DFT results

- amorphous In-Ga-Zn oxide (In:Ga:Zn = 1:1:4), O atom (bonded to 1 Ga and 3 Zn; 3.99 Å from the defect) at an O vacancy (charge 0; the missing O was bonded to 4 Zn; nearest metals Zn at 1.7 Å, Zn at 1.8 Å, Zn at 2.0 Å, Zn at 2.1 Å and Zn at 2.8 Å): r2SCAN (remark: such values missed their lab check; a learned potential made the glass) oxygen-17 quadrupolar coupling C_Q -1.31 MHz, EFG tensor asymmetry 0.57
- a-InGaZnO (In:Ga:Zn = 1:2:1), O atom (bonded to 2 In and 1 Ga; 1.69 Å from the defect) at interstitial H (charge +1; as a hydroxyl; nearest metals Zn at 2.4 Å, Ga at 2.4 Å, In at 2.4 Å, Ga at 2.8 Å and In at 2.8 Å): r2SCAN (remark: such values missed their lab check; a learned potential made the glass) oxygen-17 quadrupolar coupling C_Q 4.60 MHz, EFG tensor asymmetry 0.37